| Formula | Symmetry | Case | Theory | Remark | Result |
|---|---|---|---|---|---|
| NOClF<sub>4</sub> | I4cm | external pressure of 3 GPa | PET-OMAD-S+D3(BJ) (machine-learned potential) | - | wavenumber of the lowest-lying optical phonon at the Brillouin zone centre (negative if imaginary) 74.61 1/cm |
| La2NiGa | R3m | - | MACE-MPA-0 (machine-learned potential) | doubtful: it relaxed to a cell whose proportions differ from the given one's by over 8% | wavenumber of the lowest-lying optical phonon at the Brillouin zone centre (negative if imaginary) 81.13 1/cm |
| Cu<sub>5</sub>Al | Cmmm | - | DFT-r2SCAN | - | wavenumber of the lowest-lying optical phonon at the Brillouin zone centre (negative if imaginary) 157.1 1/cm |
| AgHg<sub>2</sub>InS<sub>4</sub> | I-42m | uniaxial [001] strain of +2% | DFT (LDA) | - | wavenumber of the lowest-lying optical phonon at the Brillouin zone centre (negative if imaginary) 20.41 1/cm |
| SrAl<sub>2</sub>Zn<sub>2</sub>Ga<sub>2</sub> | R-3m | - | DFT-PBEsol | - | wavenumber of the lowest-lying optical phonon at the Brillouin zone centre (negative if imaginary) 53.82 1/cm |
| LuAuF<sub>6</sub> | R-3 | - | DFT-r2SCAN | doubtful: it relaxed to a cell whose proportions differ from the given one's by over 8% | wavenumber of the lowest-lying optical phonon at the Brillouin zone centre (negative if imaginary) -237.8 1/cm |
| Cs<sub>2</sub>YbCl<sub>4</sub> | I4/mmm | (001) plane strained biaxially by +0.75% | SevenNet-0+D3(BJ) (machine-learned potential) | - | wavenumber of the lowest-lying optical phonon at the Brillouin zone centre (negative if imaginary) 28.82 1/cm |
| NiAs-type magnesium selenide | - | (0001) plane strained biaxially by +1.5% | DFT-r2SCAN | - | wavenumber of the lowest-lying optical phonon at the Brillouin zone centre (negative if imaginary) 123.1 1/cm; average κ<sub>L</sub> at 300 K 3.944 W/(m K); phonon thermal conductivity κ<sub>ph</sub> in the plane normal to c at 300 K 3.433 W/(m K); lattice thermal conductivity in the c direction at 300 K 4.966 W/(m K); average lattice thermal conductivity of the isotopically pure crystal at 300 K 4.051 W/(m K) |
| GeSi4C | Imm2 | - | DFT-r2SCAN | - | wavenumber of the lowest-lying optical phonon at the Brillouin zone centre (negative if imaginary) 120.9 1/cm |
| NbRhCu<sub>4</sub> | F-43m | external pressure of 6 GPa | DFT-r2SCAN | - | wavenumber of the lowest-lying optical phonon at the Brillouin zone centre (negative if imaginary) 104.2 1/cm |
| ordered CuIn<sub>0.5</sub>Ga<sub>0.5</sub>Se<sub>2</sub> | I-4 | +2% uniaxial deformation along [110], cell otherwise fixed | DFT-PBEsol | - | wavenumber of the lowest-lying optical phonon at the Brillouin zone centre (negative if imaginary) 60.11 1/cm |
| TaNi<sub>5</sub> | P-62m | -4.5% uniaxial deformation along [0001], cell otherwise fixed | DFT-PBEsol | - | wavenumber of the lowest-lying optical phonon at the Brillouin zone centre (negative if imaginary) 162.8 1/cm |
| ordered In<sub>0.6</sub>Al<sub>0.4</sub>P<sub>0.6</sub>As<sub>0.4</sub> | Imm2 | (001) plane strained biaxially by -1% | DFT-HSE06 | - | wavenumber of the lowest-lying optical phonon at the Brillouin zone centre (negative if imaginary) 49.30 1/cm |
| TaW<sub>2</sub>Si<sub>6</sub> | C222 | - | MACE-MPA-0 (machine-learned potential) | - | wavenumber of the lowest-lying optical phonon at the Brillouin zone centre (negative if imaginary) 124.8 1/cm |
| ordered Hg<sub>0.5</sub>Mg<sub>0.5</sub>Se | Pmc2<sub>1</sub> | - | DFT-HSE06 | - | wavenumber of the lowest-lying optical phonon at the Brillouin zone centre (negative if imaginary) 23.87 1/cm |
| In<sub>4</sub>NPSbAs | I-4 | - | DFT-r2SCAN | - | wavenumber of the lowest-lying optical phonon at the Brillouin zone centre (negative if imaginary) 57.13 1/cm |
| Mg2CdZn3Te6 | P3m1 | +1.6% biaxial strain in the (0001) plane | DFT-PBEsol | - | wavenumber of the lowest-lying optical phonon at the Brillouin zone centre (negative if imaginary) 21.18 1/cm |
| ordered ZnSn<sub>0.75</sub>Ge<sub>0.25</sub>N<sub>2</sub> | P1 | external pressure of 10 GPa | DFT-PBEsol | - | wavenumber of the lowest-lying optical phonon at the Brillouin zone centre (negative if imaginary) 95.73 1/cm |
| BAl4N2As3 | I-4m2 | - | DFT-PBEsol | - | wavenumber of the lowest-lying optical phonon at the Brillouin zone centre (negative if imaginary) 81.00 1/cm |
| YRu<sub>2</sub>GeSi | I4mm | (001) plane strained biaxially by +1% | DFT-r2SCAN | - | wavenumber of the lowest-lying optical phonon at the Brillouin zone centre (negative if imaginary) 125.2 1/cm |
| BaCa2SeO6 | R-3 | +2% biaxial strain in the (0001) plane | DFT-PBEsol | - | wavenumber of the lowest-lying optical phonon at the Brillouin zone centre (negative if imaginary) 92.11 1/cm; relative permittivity ε<sub>r</sub> (electronic contribution, averaged over directions) 3.904; polarization-averaged long-wavelength refractive index 1.976; linear birefringence (e-ray index minus o-ray index) -0.016 |
| rock-salt NaF | Fm-3m | +1.5% biaxial strain in the (111) plane | DFT-PBEsol | doubtful | wavenumber of the lowest-lying optical phonon at the Brillouin zone centre (negative if imaginary) 235.9 1/cm |
| antiperovskite Mg3NAs | Pm-3m | at 2.5 GPa | DFT-PBEsol | - | wavenumber of the lowest-lying optical phonon at the Brillouin zone centre (negative if imaginary) 152.1 1/cm |
| NbV<sub>2</sub> | Fd-3m | - | SevenNet-l3i5 (machine-learned potential) | - | wavenumber of the lowest-lying optical phonon at the Brillouin zone centre (negative if imaginary) 67.57 1/cm |